Computed values

PBE0-D3(BJ)/SMD//B3LYP-D4 with no outer waters gives the aqueous equilibrium [WO4]²⁻ + C2H2O4 ⇌ [WO2(C2O4)(OH)2]²⁻ (ligand, in any protonation state: oxalate) (remark: not checked against measurements, and ωB97M-V/SMD's mean absolute error on binding constants is 8.1 log units) a log Keq at 25 °C of 14.1.
ωB97M-V/SMD//B3LYP-D4 with 12 explicit outer waters plus a DLPNO-CCSD(T) correction found without them predicts that the formation of [Zr(HPO4)(OH)2(H2O)3] and H2O from [Zr(OH)4(H2O)2] and H3PO4 in aqueous solution (ligand, in any protonation state: phosphate) (remark: not checked against measurements, and ωB97M-V/SMD's mean absolute error on binding constants is 1.8 log units) has a log Keq at 25 °C of 10.4.
ωB97M-V/SMD//B3LYP-D4 with 12 explicit outer waters gives the aqueous equilibrium [Si(OH)4] + C6H5NO2 ⇌ [Si(C6H4NO2)(OH)3] + H2O (ligand, in any protonation state: picolinate) (remark: not checked against measurements, and ωB97M-V/SMD's mean absolute error on binding constants is 1.8 log units) a log Keq at 25 °C of -5.4 and a standard Gibbs free energy of reaction at 25 °C of 31.0 kJ mol⁻¹.
r2SCAN-D4/SMD//B3LYP-D4 with 12 explicit outer waters gives the formation of [Sb(C6H4O2)(OH)(H2O)] and H2O from [Sb(OH)3] and C6H6O2 in aqueous solution (ligand, in any protonation state: catecholate) (remark: not checked against measurements, and ωB97M-V/SMD's mean absolute error on binding constants is 1.8 log units) a log Keq at 25 °C of 2.2.
DLPNO-CCSD(T)/CBS//B3LYP-D4 plus ωB97M-V/SMD solvation with no outer waters gives ligand exchange between [Sb(OH)6]⁻ and HF yielding [SbF(OH)5]⁻ and H2O in aqueous solution (remark: not checked against measurements, and ωB97M-V/SMD's mean absolute error on binding constants is 8.1 log units) a log Keq at 25 °C of 8.2.
PBE0-D3(BJ)/SMD//B3LYP-D4 with no outer waters predicts that the aqueous conversion of [B(OH)3] and C4H6O6 into [B(C4H4O6)(OH)] with elimination of 2 H2O (ligand, in any protonation state: L-tartrate) (remark: not checked against measurements, and ωB97M-V/SMD's mean absolute error on binding constants is 8.1 log units) has a log Keq at 25 °C of -3.1.
ωB97M-V/SMD//B3LYP-D4 with 12 explicit outer waters gives the reaction [ReO3(OH)(H2O)] + HF ⇌ [ReO3F(H2O)2] in aqueous solution (remark: not checked against measurements, and ωB97M-V/SMD's mean absolute error on binding constants is 1.8 log units; a species may have a lower form) a log Keq at 25 °C of 4.1 and a standard Gibbs free energy of reaction at 25 °C of -23.2 kJ mol⁻¹.
PBE0-D3(BJ)/SMD//B3LYP-D4 with no outer waters predicts that the formation of [ReO2F2(OH)(H2O)] and H2O from [ReO3F(H2O)2] and HF in aqueous solution (remark: not checked against measurements, and ωB97M-V/SMD's mean absolute error on binding constants is 8.1 log units) has a log Keq at 25 °C of -2.4.
PBE0-D3(BJ)/SMD//B3LYP-D4 with 12 explicit outer waters predicts that the aqueous equilibrium [Ti(H3SiO4)(OH)(H2O)4]²⁺ + H4SiO4 ⇌ [Ti(H3SiO4)2(H2O)4]²⁺ + H2O (ligand, in any protonation state: silicate) (remark: not checked against measurements, and ωB97M-V/SMD's mean absolute error on binding constants is 1.8 log units) has a log Keq at 25 °C of -2.2.
r2SCAN-D4/SMD//B3LYP-D4 with 12 explicit outer waters gives the aqueous equilibrium [MoO4]²⁻ + HF + H2O ⇌ [MoO3F(OH)(H2O)]²⁻ (remark: not checked against measurements, and ωB97M-V/SMD's mean absolute error on binding constants is 1.8 log units) a log Keq at 25 °C of -4.2.
PBE0-D3(BJ)/SMD//B3LYP-D4 with 12 explicit outer waters predicts that the aqueous equilibrium [SbF(OH)3]⁻ + HF ⇌ [SbF2(OH)2]⁻ + H2O (remark: not checked against measurements, and ωB97M-V/SMD's mean absolute error on binding constants is 1.8 log units) has a log Keq at 25 °C of 5.0.
PBE0-D3(BJ)/SMD//B3LYP-D4 with 12 explicit outer waters gives the aqueous equilibrium [MoOF2(OH)2]⁻ + HF ⇌ [MoOF3(OH)(H2O)]⁻ (remark: not checked against measurements, and ωB97M-V/SMD's mean absolute error on binding constants is 1.8 log units) a log Keq at 25 °C of 1.7.
ωB97M-V/SMD//B3LYP-D4 with 12 explicit outer waters predicts that the formation of [Ru(HO2)(OH)3(H2O)2] and H2O from [Ru(OH)4(H2O)2] and H2O2 in aqueous solution (ligand, in any protonation state: peroxide) (remark: not checked against measurements, and ωB97M-V/SMD's mean absolute error on binding constants is 1.8 log units) has a log Keq at 25 °C of 1.4 and a standard Gibbs free energy of reaction at 25 °C of -7.8 kJ mol⁻¹.
ωB97M-V/SMD//B3LYP-D4 with no outer waters and a literature proton hydration energy predicts that the aqueous equilibrium [Ti(OH)4(H2O)2] + Cl⁻ + H⁺ ⇌ [TiCl(OH)3(H2O)2] + H2O (remark: not checked against measurements, and ωB97M-V/SMD's mean absolute error on binding constants is 8.1 log units) has a log Keq at 25 °C of 8.3 and a standard Gibbs free energy of reaction at 25 °C of -47.4 kJ mol⁻¹.
LC-ωPBE-D3(BJ)/SMD//B3LYP-D4 with no outer waters gives the aqueous ligand exchange reaction [MoO3(C2O4)]²⁻ + C2H2O4 → [MoO2(C2O4)2]²⁻ + H2O (ligand, in any protonation state: oxalate) (remark: not checked against measurements, and ωB97M-V/SMD's mean absolute error on binding constants is 8.1 log units) a log Keq at 25 °C of 9.9.
ωB97M-V/SMD//B3LYP-D4 with 12 explicit outer waters plus a DLPNO-CCSD(T) correction found without them gives the aqueous equilibrium [CrO2F2(OH)]⁻ + HF ⇌ [CrO2F3]⁻ + H2O (remark: not checked against measurements, and ωB97M-V/SMD's mean absolute error on binding constants is 1.8 log units; a large T1 diagnostic) a log Keq at 25 °C of 0.2.
PBE0-D3(BJ)/SMD//B3LYP-D4 with 12 explicit outer waters predicts that the formation of [Sb(C5H7O2)(OH)2] and H2O from [Sb(OH)3] and C5H8O2 in aqueous solution (ligand, in any protonation state: acetylacetonate) (remark: not checked against measurements, and ωB97M-V/SMD's mean absolute error on binding constants is 1.8 log units) has a log Keq at 25 °C of -1.1.
r2SCAN-D4/SMD//B3LYP-D4 with 12 explicit outer waters gives the aqueous equilibrium [NbO(OH)4(H2O)]⁻ + H3PO4 ⇌ [NbO(HPO4)(OH)2(H2O)]⁻ + 2 H2O (ligand, in any protonation state: phosphate) (remark: not checked against measurements, and ωB97M-V/SMD's mean absolute error on binding constants is 1.8 log units) a log Keq at 25 °C of 2.6.
ωB97M-V/SMD//B3LYP-D4 with no outer waters gives ligand exchange between [SiO(OH)3]⁻ and C7H6O3 yielding [Si(C7H4O3)(OH)3]⁻ and H2O in aqueous solution (ligand, in any protonation state: salicylate) (remark: not checked against measurements, and ωB97M-V/SMD's mean absolute error on binding constants is 8.1 log units) a log Keq at 25 °C of 5.1 and a standard Gibbs free energy of reaction at 25 °C of -29.1 kJ mol⁻¹.
ωB97M-V/SMD//B3LYP-D4 with 12 explicit outer waters plus a DLPNO-CCSD(T) correction found without them predicts that the aqueous equilibrium [MoO2(OH)2(H2O)] + Cl⁻ + H⁺ ⇌ [MoO2Cl(OH)(H2O)2] (remark: not checked against measurements, and ωB97M-V/SMD's mean absolute error on binding constants is 1.8 log units) has a log Keq at 25 °C of 5.6.
PBE0-D3(BJ)/SMD//B3LYP-D4 with no outer waters and a literature proton hydration energy predicts that the ligand exchange [TeCl2(OH)2(H2O)] + Cl⁻ + H⁺ ⇌ [TeCl3(OH)(H2O)] + H2O in water (remark: not checked against measurements, and ωB97M-V/SMD's mean absolute error on binding constants is 8.1 log units) has a log Keq at 25 °C of 5.6.
PBE0-D3(BJ)/SMD//B3LYP-D4 with no outer waters and a literature proton hydration energy predicts that the reaction [CrO3(OH)]⁻ + Cl⁻ + H⁺ ⇌ [CrO3Cl]⁻ + H2O in aqueous solution (remark: not checked against measurements, and ωB97M-V/SMD's mean absolute error on binding constants is 8.1 log units) has a log Keq at 25 °C of 9.7.
PBE0-D3(BJ)/SMD//B3LYP-D4 with no outer waters and a literature proton hydration energy gives the aqueous equilibrium [TiO(H2O)5]²⁺ + NO3⁻ + H⁺ ⇌ [Ti(NO3)(OH)(H2O)4]²⁺ + H2O (ligand, in any protonation state: nitrate) (remark: not checked against measurements, and ωB97M-V/SMD's mean absolute error on binding constants is 8.1 log units) a log Keq at 25 °C of -6.0.
ωB97M-V/SMD//B3LYP-D4 with 12 explicit outer waters gives the aqueous equilibrium [Zr(C3H2O4)(OH)2(H2O)4] + C3H4O4 ⇌ [Zr(C3H2O4)2(H2O)4] + 2 H2O (ligand, in any protonation state: malonate) (remark: not checked against measurements, and ωB97M-V/SMD's mean absolute error on binding constants is 1.8 log units) a log Keq at 25 °C of 8.1 and a standard Gibbs free energy of reaction at 25 °C of -46.1 kJ mol⁻¹.
PBE0-D3(BJ)/SMD//B3LYP-D4 with no outer waters and a literature proton hydration energy predicts that the aqueous equilibrium [Hf(OH)4(H2O)2] + Cl⁻ + H⁺ ⇌ [HfCl(OH)3(H2O)2] + H2O (remark: not checked against measurements, and ωB97M-V/SMD's mean absolute error on binding constants is 8.1 log units) has a log Keq at 25 °C of 12.5.
ωB97M-V/SMD//B3LYP-D4 with 12 explicit outer waters plus a DLPNO-CCSD(T) correction found without them gives the reaction [VO(OH)3] + C2H4O2 ⇌ [VO(C2H3O2)(OH)2(H2O)] in aqueous solution (ligand, in any protonation state: acetate) (remark: not checked against measurements, and ωB97M-V/SMD's mean absolute error on binding constants is 1.8 log units; a large T1 diagnostic) a log Keq at 25 °C of 0.3.
PBE0-D3(BJ)/SMD//B3LYP-D4 with no outer waters gives the aqueous ligand exchange reaction [SiO2(OH)2]²⁻ + C2H6O2 → [SiO2(C2H5O2)(OH)]²⁻ + H2O (ligand, in any protonation state: ethylene glycol) (remark: not checked against measurements, and ωB97M-V/SMD's mean absolute error on binding constants is 8.1 log units) a log Keq at 25 °C of 2.2.
PBE0-D3(BJ)/SMD//B3LYP-D4 with 12 explicit outer waters gives the aqueous equilibrium [NbO(OH)4(H2O)]⁻ + C6H8O7 ⇌ [Nb(C6H5O7)(OH)3]⁻ + 3 H2O (ligand, in any protonation state: citrate) (remark: not checked against measurements, and ωB97M-V/SMD's mean absolute error on binding constants is 1.8 log units) a log Keq at 25 °C of 12.8.
ωB97M-V/SMD//B3LYP-D4 with no outer waters predicts that the reaction [Si(OH)4] + C2H2O4 ⇌ [Si(C2HO4)(OH)3(H2O)] in aqueous solution (ligand, in any protonation state: oxalate) (remark: not checked against measurements, and ωB97M-V/SMD's mean absolute error on binding constants is 8.1 log units) has a log Keq at 25 °C of -7.6 and a standard Gibbs free energy of reaction at 25 °C of 43.7 kJ mol⁻¹.
r2SCAN-D4/SMD//B3LYP-D4 with 12 explicit outer waters predicts that the aqueous conversion of [TaO(OH)3(H2O)2] and C2H5NO2 into [Ta(C2H4NO2)(OH)4] with elimination of 2 H2O (ligand, in any protonation state: acetohydroxamate) (remark: not checked against measurements, and ωB97M-V/SMD's mean absolute error on binding constants is 1.8 log units) has a log Keq at 25 °C of 7.8.
ωB97M-V/SMD//B3LYP-D4 with 12 explicit outer waters plus a DLPNO-CCSD(T) correction found without them predicts that the aqueous equilibrium [PtCl4(OH)2]²⁻ + Cl⁻ + H⁺ ⇌ [PtCl5(OH)]²⁻ + H2O (remark: not checked against measurements, and ωB97M-V/SMD's mean absolute error on binding constants is 1.8 log units) has a log Keq at 25 °C of 5.7.
PBE0-D3(BJ)/SMD//B3LYP-D4 with 12 explicit outer waters gives the aqueous conversion of [Ti(OH)4(H2O)2] and C6H8O7 into [Ti(C6H5O7)(OH)(H2O)2] with elimination of 3 H2O (ligand, in any protonation state: citrate) (remark: not checked against measurements, and ωB97M-V/SMD's mean absolute error on binding constants is 1.8 log units) a log Keq at 25 °C of 15.1.